Relaxed structures from a DFT study of interstitial H near the interface of amorphous HfO2 on amorphous Al2O3

They can include metastable forms and reference structures, such as a clean host or a free molecule. Learned potentials proposed many of the starting structures, and made any amorphous part.

A periodic cell (Al104HHf80O316, charge -1), relaxed in HSE06:
501
Lattice="11 11 0 -11 11 0 0 0 23.3476" pbc="T T T"
Al 3.32 7.176 0.029
Al -3.226 16.732 -0.001
Al 3.311 18.176 0.022
O 0.768 4.528 0.152
O 0.756 15.532 0.151
Hf 0.053 6.562 0.251
Hf 1.192 9.521 0.347
Hf 0.038 17.568 0.258
Hf 1.2 20.532 0.332
Hf -6.291 13.293 0.438
Hf 4.704 13.297 0.429
O -1.318 3.074 0.511
O 3.774 5.47 0.534
O -8.587 11.196 0.504
O 2.408 11.187 0.519
O -1.323 14.075 0.503
O 3.758 16.466 0.525
O -3.863 7.272 0.605
O 7.112 7.263 0.613
Hf -2.825 12.84 0.799
Hf 8.174 12.834 0.795
Hf -6.476 10.002 0.977
Hf 4.511 10.009 0.978
Hf -2.928 8.951 1.087
Hf 8.046 8.953 1.093
O 1.743 7.627 1.167
O -0.95 8.227 1.151
O 1.732 18.633 1.165
O -0.979 19.22 1.155
O -6.578 7.826 1.336
O 4.423 7.835 1.348
O -2.406 10.983 1.464
O 8.589 10.976 1.452
O -3.535 4.989 1.59
O -3.54 15.992 1.606
O 1.011 1.965 1.675
O 1.004 12.961 1.681
O -4.682 9.828 1.81
O 6.305 9.841 1.81
Hf -5.656 5.815 1.862
Hf 5.362 5.823 1.879
O 5.053 14.753 1.949
O -0.814 5.642 2.008
O -6.598 12.122 1.986
O 4.388 12.142 1.987
O -5.936 14.745 1.959
O -0.829 16.634 2.013
Hf 0.079 3.786 2.16
Hf 0.069 14.786 2.154
O 0.841 9.893 2.336
O 0.829 20.921 2.315
O -7.62 9.921 2.609
O 3.394 9.934 2.628
O 7.029 12.747 2.561
O -3.947 12.75 2.596
Hf -8.651 11.735 2.746
Hf 2.35 11.736 2.757
O 1.633 4.431 3.07
Hf 2.91 7.992 3.082
Hf -0.34 8.355 3.149
O 1.617 15.428 3.083
Hf 2.88 18.982 3.072
Hf -0.372 19.424 3.142
O -2.555 9.034 3.165
O 8.431 9.049 3.178
Hf -2.572 5.257 3.334
O 3.905 6.266 3.331
O 3.877 17.255 3.309
Hf -3.606 10.894 3.383
Hf 7.369 10.903 3.396
Hf -2.568 16.277 3.354
O -1.453 3.489 3.534
O -4.412 6.456 3.5
O -1.468 14.471 3.507
O -4.392 17.47 3.521
O 1.181 7.221 3.707
Hf -5.687 13.626 3.668
Hf 5.308 13.617 3.651
O 1.131 18.272 3.717
O -7.494 12.813 4.126
O 3.509 12.807 4.144
O -1.579 6.957 4.176
O -1.575 17.985 4.179
O -3.903 3.944 4.325
O -3.904 14.952 4.343
O 8.998 11.588 4.42
O -9.723 11.862 4.436
O -2.011 11.558 4.47
O 1.287 11.844 4.453
Hf 2.625 5.134 4.631
O -6.471 15.22 4.609
O 4.542 15.215 4.617
Hf 2.649 16.101 4.63
Hf -3.526 7.919 4.737
O -4.622 9.736 4.736
O 6.362 9.724 4.731
Hf 7.509 7.95 4.807
O -7.739 8.533 4.93
O 3.28 8.525 4.949
O -0.234 9.15 4.982
Hf -2.581 13.501 5.046
O -0.27 20.187 4.984
O -4.514 12.532 5.133
O 6.479 12.509 5.071
Hf 8.395 13.497 5.06
Hf -0.208 11.097 5.487
Hf 10.762 11.13 5.473
O 1.905 3.494 5.565
O 1.944 14.471 5.589
Hf -5.257 16.543 5.631
Hf -5.269 5.542 5.66
O -3.242 6.019 5.739
O -3.216 17.016 5.73
O -5.21 7.576 5.889
O 5.795 7.556 5.897
Hf -6.341 9.266 6.037
O -0.922 16.001 6.044
O 1.349 17.014 6.03
Hf -0.41 18.143 6.028
O -0.932 5.082 6.136
O 1.341 6.038 6.051
Hf -0.465 7.168 6.09
Hf 4.686 9.245 6.059
O -6.802 11.248 6.091
O 4.224 11.227 6.09
Hf -8.355 12.615 6.091
Hf 2.674 12.594 6.126
O -0.724 2.084 6.189
O -2.412 8.584 6.226
O -0.7 13.053 6.177
O 8.578 8.587 6.336
O 3.823 16.884 6.438
O 3.832 5.827 6.483
O -9.567 11.017 6.805
O 1.428 10.992 6.826
O -2.916 3.167 6.908
O -2.874 14.138 6.91
Hf 0.637 4.092 7.021
O -6.644 13.792 6.977
O 4.396 13.779 7.01
Hf 0.649 15.095 7.006
Hf -5.34 12.222 7.201
Hf 5.693 12.187 7.194
O 0.921 8.187 7.319
O 0.962 19.21 7.263
O -1.09 10.607 7.409
O 9.937 10.607 7.369
O 7.746 11.779 7.351
Hf -2.534 16.073 7.447
O -4.719 4.998 7.533
Hf -2.561 5.093 7.487
O -3.266 11.801 7.525
O -4.694 15.972 7.496
Hf -3.07 9.816 7.581
Hf 2.549 6.924 7.671
O -5.108 10.103 7.692
Hf 2.558 17.944 7.652
O 1.636 2.417 7.819
O -7.29 8.683 7.846
Hf 8.002 9.792 7.796
O 5.923 10.099 7.753
O 1.618 13.394 7.833
O -1.219 17.767 7.821
O -1.406 6.911 7.862
O 3.719 8.651 7.855
Hf -1.618 1.752 8.083
Hf -1.555 12.764 8.083
Hf 0.65 20.932 8.319
O -0.935 3.783 8.415
O 1.541 5.27 8.395
Hf 0.656 9.921 8.369
O -0.899 14.763 8.406
O 1.535 16.303 8.38
O 3.844 11.744 8.65
Hf -6.133 15.037 8.577
O -7.125 11.78 8.691
Hf 4.93 14.982 8.663
H 7.894 8.095 8.828
O -5.015 13.369 8.922
O 6.007 13.276 8.96
O 0.012 0.867 9.322
O 4.128 5.898 9.301
O 4.142 16.872 9.317
O -2.636 9.216 9.371
Hf -6.732 9.922 9.436
Hf 4.287 9.898 9.435
O 0.014 11.783 9.372
O -2.634 5.468 9.531
O -2.597 16.41 9.501
Hf -8.832 12.642 9.624
Hf 2.248 12.644 9.615
O 3.206 3.486 9.692
O -8.903 10.329 9.735
O 8.653 10.289 9.668
O 3.2 14.502 9.656
O 2.127 10.294 9.76
Hf -1.563 18.239 9.792
O -0.038 19.647 9.847
Hf -1.596 7.311 9.871
O 2.149 7.255 9.896
O -0.037 8.679 9.912
O 8.768 13.211 9.94
O 2.218 18.284 9.903
O -5.233 8.461 10.037
O -2.099 13.141 9.991
O 5.818 8.481 10.062
Hf 2.201 5.202 10.3
Hf 2.207 16.21 10.269
O -5.166 10.954 10.449
Hf -1.443 4.026 10.516
O 5.771 10.918 10.506
Hf -1.396 15.011 10.512
O 0.773 3.787 10.577
O 0.812 14.77 10.559
O -5.388 15.001 10.791
O 5.651 14.963 10.778
Hf -6.473 7.123 10.873
Hf 4.604 7.107 10.867
Hf -5.491 12.91 10.855
Hf 5.674 12.866 10.941
O -0.513 6.042 11.021
O -0.488 16.988 11
Hf -3.767 9.604 11.071
Hf 7.298 9.687 11.059
O -7.41 8.933 11.225
O 3.616 8.872 11.213
Hf 10.039 11.733 11.181
Hf 1.51 8.823 11.32
Hf -0.785 11.815 11.301
O -7.357 12.467 11.256
O 3.752 12.543 11.253
Hf 1.472 19.872 11.313
O -2.608 18.923 11.384
O -2.656 7.857 11.495
O 1.205 1.399 11.578
O 1.31 12.433 11.581
O -2.734 11.246 11.764
O 8.094 11.431 11.888
O -0.921 2.609 12.032
O 3.228 5.953 11.999
O -4.881 6.466 12.031
O 6.201 6.495 12.013
O -2.736 15.404 12.037
Al -4.458 15.741 12.041
O 3.201 16.938 12.007
O -2.757 4.443 12.07
Al -4.494 4.716 12.089
O 0.011 10.09 12.114
O -0.812 13.674 12.11
O -0.098 21.083 12.087
Al 0.778 3.104 12.218
Al 0.887 14.157 12.225
Al -8.336 12.187 12.727
Al 2.765 12.209 12.721
O -4.566 13.039 12.66
Al -0.256 17.244 12.743
Al -0.278 6.243 12.773
O 1.114 7.397 12.825
O 6.426 13.212 12.794
O 1.1 18.429 12.796
Al -3.458 18.366 12.927
Al -3.543 7.314 12.973
O -4.192 9.076 12.994
O 6.951 9.125 13.018
O 0.528 4.705 13.122
O 0.639 15.754 13.104
O -8.929 10.437 13.21
O 2.143 10.479 13.243
O 2.175 2.891 13.337
Al -2.896 12.303 13.306
Al 8.116 12.406 13.397
O 2.237 13.892 13.375
O -1.931 17.343 13.515
O -1.95 6.35 13.584
Al 2.758 6.608 13.623
O 4.266 11.649 13.648
Al 2.722 17.602 13.62
O -6.811 11.643 13.655
O -1.177 11.713 13.672
O 9.78 11.72 13.753
O -4.422 15.571 13.828
O -4.414 4.635 13.893
Al 0.352 10.661 13.874
Al 0.282 21.668 13.851
Al -2.629 4.574 13.986
O -7.491 8.191 14.002
O 3.543 8.203 14.002
Al -2.636 15.525 13.952
Al -5.404 12.525 14.166
Al 5.603 12.578 14.237
O -2.335 2.856 14.335
Al -7.471 10.013 14.256
Al 3.586 10.029 14.271
O -2.383 13.785 14.266
O 4.38 5.875 14.469
O -4.006 11.452 14.5
O 4.352 16.872 14.495
O 7 11.526 14.58
Al 1.493 4.062 14.663
O -4.267 7.318 14.75
O 6.765 7.299 14.715
Al -4.187 9.685 14.662
Al 6.85 9.752 14.667
Al 1.5 15.077 14.675
O 0.859 1.191 14.884
O 0.847 12.192 14.907
Al -0.796 13.098 14.895
Al -0.772 2.107 14.953
O 1.947 5.812 15.049
Al -6.131 7.541 15.023
Al 4.915 7.54 15.004
Al -5.613 15.608 15.103
O 1.925 16.833 15.067
O -0.178 9.627 15.212
Al 5.377 15.633 15.151
O -0.194 20.631 15.213
O -5.848 9.498 15.287
O 5.189 9.51 15.28
O -0.19 14.796 15.336
O -0.157 3.79 15.407
O -5.777 13.798 15.36
O 5.197 13.83 15.431
O -2.781 9.17 15.61
O 8.213 9.19 15.642
O -2.577 5.216 15.82
O -7.96 10.787 15.783
O 3.088 10.834 15.785
O -2.582 16.181 15.771
Al -2.793 7.291 15.881
Al -2.81 18.315 15.875
O 2.41 3.181 15.969
Al -8.814 12.334 16.031
Al 2.181 12.352 16.041
O 2.377 14.201 15.995
O -1.019 7.077 16.214
O -1.041 18.071 16.194
Al -1.68 10.404 16.338
O -1.379 12.2 16.306
Al 9.328 10.424 16.35
O 9.664 12.218 16.367
Al -0.775 16.171 16.422
Al -0.757 5.18 16.453
Al 0.054 8.45 16.503
Al 0.035 19.448 16.499
O 4.325 7.349 16.665
O -6.692 7.355 16.69
Al 2.265 6.246 16.788
Al 2.24 17.249 16.804
O -5.154 15.876 16.857
O 5.844 15.907 16.898
Al -6.663 10.301 16.986
Al 4.349 10.323 17.007
O 1.63 7.919 17.14
Al -5.501 13.404 17.132
Al 5.504 13.415 17.187
O 1.604 18.915 17.151
Al -3.375 4.684 17.349
O -5.719 11.733 17.301
O -3.76 13.844 17.349
Al -3.371 15.654 17.312
O 0.698 16.5 17.35
O 0.725 5.513 17.361
O 5.301 11.742 17.364
O 7.247 13.867 17.383
O -3.636 7.166 17.487
O -3.645 18.161 17.474
O -0.649 9.701 17.627
O -2.992 10.966 17.601
O 8.012 10.989 17.612
Al -2.502 12.644 17.552
Al 8.508 12.663 17.579
O -0.655 20.695 17.633
O -8.527 12.547 17.74
O 2.477 12.557 17.75
Al 2.538 3.384 17.763
Al -5.378 7.628 17.808
Al 5.617 7.628 17.802
Al 2.521 14.395 17.784
O 3.193 5.171 17.865
O -1.43 15.373 17.925
O 3.173 16.183 17.887
O -1.405 4.393 17.961
O -5.471 9.347 18.016
O 5.528 9.345 18.019
O -8.041 10.067 18.203
O 2.958 10.077 18.2
Al 4.899 4.983 18.429
O -6.594 14.169 18.396
O 4.393 14.186 18.421
Al 4.88 16.002 18.453
Al 2.12 8.658 18.678
Al -4.129 10.252 18.694
Al 6.87 10.263 18.692
Al 2.108 19.658 18.682
O 1.179 3.547 18.948
Al 0.166 5.046 19.036
O 1.155 14.553 18.953
Al 0.136 16.057 19.032
O -1.86 2.061 19.143
O -3.377 5.14 19.085
O -1.875 13.047 19.119
O -3.392 16.124 19.052
O -5.688 6.597 19.174
O 5.311 6.582 19.157
Al -0.304 10.381 19.23
Al -8.313 11.511 19.241
Al 2.685 11.516 19.248
Al -0.308 21.381 19.234
Al -2.986 6.982 19.274
Al -2.991 17.969 19.254
O -1.27 6.894 19.523
O -3.349 8.869 19.503
O 7.656 8.868 19.489
O -1.269 17.862 19.498
Al -2.174 3.85 19.594
O -10.141 11.635 19.559
O 0.857 11.639 19.558
Al -2.192 14.835 19.57
O 0.681 8.99 19.664
O 0.669 19.985 19.672
O 3.058 7.933 19.948
O 1.125 6.26 19.969
O 1.115 17.256 19.965
O 3.048 18.931 19.951
O -4.298 11.432 20.084
O 6.706 11.439 20.089
Al 1.009 2.31 20.197
Al 1.002 13.314 20.2
O -8.24 12.999 20.275
O 2.753 13.005 20.281
O -5.649 15.444 20.257
O 5.349 15.455 20.268
O -1.548 10.785 20.385
O 9.447 10.782 20.388
Al -7.022 14.226 20.383
Al 3.974 14.23 20.39
Al 0.014 7.563 20.46
O -7.217 10.654 20.534
O 3.78 10.658 20.535
Al -2.736 12.281 20.519
Al 8.267 12.286 20.528
O -0.751 15.228 20.542
Al -0.001 18.554 20.457
O -0.723 4.229 20.554
Al 2.699 6.325 20.788
O -3.174 14.037 20.838
Al 2.686 17.327 20.787
O 7.835 14.049 20.854
Al -5.274 6.107 20.98
Al 5.727 6.098 20.968
O -3.738 6.999 20.995
O -3.739 17.994 20.972
O 2.992 4.549 21.125
Al -7.018 8.901 21.14
Al 3.982 8.903 21.142
O 2.983 15.551 21.123
Al -3.749 8.734 21.21
Al 7.25 8.728 21.195
Al -5.715 11.317 21.248
Al 5.286 11.318 21.247
O -5.931 13.258 21.418
O 5.069 13.262 21.415
O -5.335 9.387 21.527
O 5.667 9.389 21.515
Al -4.612 14.5 21.634
Al 6.389 14.506 21.638
O -6.676 6.983 21.714
O 4.332 6.98 21.71
O 0.503 2.43 21.912
O 0.493 13.435 21.911
Al -1.459 10.64 22.131
Al 9.53 10.627 22.136
O 0.074 8.092 22.168
O 0.052 19.083 22.165
O -2.521 12.025 22.297
O 8.477 12.019 22.298
Al -0.611 3.881 22.363
O -4.595 5.114 22.401
O 1.954 6.366 22.435
O -2.613 9.326 22.433
O 8.371 9.315 22.434
Al -0.623 14.887 22.354
O -4.586 16.108 22.389
O 1.942 17.37 22.433
O -1.551 5.543 22.729
O -1.562 16.544 22.731
O -7.867 8.984 22.784
O 3.136 8.982 22.787
Al 2.524 4.59 22.904
O -10.933 10.95 22.872
O 0.072 10.961 22.881
Al 2.509 15.587 22.898
O -5.819 11.401 23.025
O 5.171 11.403 23.023
O -8.151 13.83 23.233
O 2.838 13.826 23.229
Al 1.372 1.598 23.286
Al -3.219 5.738 23.336
Al 1.358 12.586 23.289
O -4.368 13.738 23.291
O 6.628 13.737 23.287
